Computed values

optB88-vdW run on ordered NiGe0.5Si0.5 [Pmc21, no. 26], +0.8% [100] uniaxial strain (remark: doubtful: the k-mesh, or the interpolation on it, may be too coarse) finished: density of states within about 0.2 eV of the Fermi energy = 0.289 states/eV per atom